Calculated properties

Compound, System, Method, Remark, Axial hyperfine parameter b of ⁹¹Zr (defined by A∥ = a + 2b) [MHz]
monoclinic ZrO2, "complex formed by Y incorporated on the Zr sublattice and C incorporated on the O sublattice, charge +2, spin 1/2, on the O site with 3 Zr at a mean 2.09 Å, about C1 symmetry, nucleus: Zr with 7 O at 2.10 to 2.23 Å, 2.93 Å from the atom with the most spin", DD-PBE0 on HSE06 geometries, the isotropic part lacks core polarization, -2.24